| compound | space group | case | functional | remark | formation energy E_f [eV] |
|---|---|---|---|---|---|
| rhombohedral RbPt2Se3 | #166 | neutral vacancy on the selenium sublattice (VSe), 24-atom supercell, elemental reference states | PET-OMat-S (machine-learned potential) | - | 2.51 |
| tetragonal Pd5CdP | #123 | neutral vacancy on the cadmium sublattice (VCd), 28-atom supercell, elemental reference states | DFT-r2SCAN | - | 2.81 |
| tetragonal CoNi3Cu4 | #99 | neutral vacancy on the cobalt sublattice (VCo), 32-atom supercell, elemental reference states | DFT-PBEsol | - | 1.30 |
| TeSe2 | - | neutral vacancy on the tellurium sublattice (VTe) in a sheet, supercell size: 36 atoms, chemical potential limit: Se-rich | SG4 | doubtful: it includes the strain energy of another functional's geometry | 3.59 |
| trigonal Sr3SeTe2 | #164 | neutral selenium self-interstitial (Se_i), 24-atom supercell, elemental reference states | DFT-r2SCAN | - | 1.24 |
| trigonal Ti2TaW2N5 | #156 | neutral interstitial oxygen (O_i), 40-atom supercell, elemental reference states | r2SCAN+D3(BJ) | - | 0.18 |
| LaIr2GeSi | I4mm | neutral Ge vacancy, 25-atom cell, from the pure elements | DFT-PBEsol | - | 2.98 |
| CuTiZrS4 | Imma | neutral Ti vacancy, 28-atom cell, from the pure elements | WC | doubtful: it includes the strain energy of another functional's geometry | 4.29 |
| InAlPSb | P3m1 | neutral Sb-on-In antisite, 36-atom cell, from the pure elements | PET-OMat-S (machine-learned potential) | - | 1.05 |
| hexagonal Ta3VN4 | #187 | neutral nitrogen self-interstitial (N_i), 32-atom supercell, elemental reference states | DFT-HSE06 | doubtful: it includes the strain energy of another functional's geometry | 4.29 |
| Ti2VPd9 | P4/mmm | neutral Pd vacancy (site 1 of 4), 48-atom cell, from the pure elements | DFT-r2SCAN | - | 2.14 |
| rhombohedral Mg2LaNi9 | #166 | neutral vacancy on the nickel sublattice (VNi) (site 1 of 3), 36-atom supercell, elemental reference states | DFT-r2SCAN | - | 1.62 |
| monoclinic Ge4Si11C | #8 | neutral interstitial hydrogen (H_i), 32-atom supercell, elemental reference states | DFT (LDA) | doubtful: it includes the strain energy of another functional's geometry | -0.67 |
| orthorhombic W2TiMoSe8 | #25 | neutral tungsten self-interstitial (W_i), 24-atom supercell, elemental reference states | DFT-r2SCAN | doubtful: it includes the strain energy of another functional's geometry | 2.63 |
| NbFeIr2 | P4/mmm | neutral Fe-on-Ir antisite, 32-atom cell, from the pure elements | SevenNet-0 (machine-learned potential) | - | 0.82 |
| monoclinic Mo4SSe6Te | #6 | neutral vacancy on the molybdenum sublattice (VMo) (site 4 of 4), 24-atom supercell, elemental reference states | DFT (LDA) | doubtful: it includes the strain energy of another functional's geometry | 5.07 |
| hexagonal Sc3PtGa2Al3 | #189 | neutral scandium-on-aluminum antisite (ScAl), 27-atom supercell, elemental reference states | rMS-RPBEl | doubtful: it includes the strain energy of another functional's geometry | 1.33 |
| hexagonal BaMo6Te6 | #174 | neutral vacancy on the tellurium sublattice (VTe) (site 1 of 2), 26-atom supercell, elemental reference states | SevenNet-0 (machine-learned potential) | - | 2.18 |
| trigonal Cd6SSeTe4 | #156 | neutral selenium-on-tellurium antisite (SeTe) (site 1 of 4), 36-atom supercell, elemental reference states | PET-OMat-S+D3(BJ) (machine-learned potential) | - | -0.42 |
| La4Ge3 | I-43d | neutral Ge interstitial, 28-atom cell, La-rich | DFT-PBEsol | - | 2.61 |
| tetragonal LaPd2GaGe | #129 | neutral interstitial carbon (C_i), 30-atom supercell, elemental reference states | DFT-PBEsol | - | 2.37 |
| rhombohedral Mg4Ta3TiN8 | #166 | neutral vacancy on the tantalum sublattice (VTa), 32-atom supercell, elemental reference states | PET-MAD-S 1.6 (machine-learned potential) | - | 4.12 |
| GeSi5 | P63mc | neutral Si-on-Ge antisite, 48-atom cell, Ge-rich | AM05 | doubtful: it includes the strain energy of another functional's geometry | -0.12 |
| hexagonal YPd2Sb | #194 | neutral interstitial boron (B_i), 32-atom supercell, elemental reference states | r2SCAN+SOC | doubtful | 1.56 |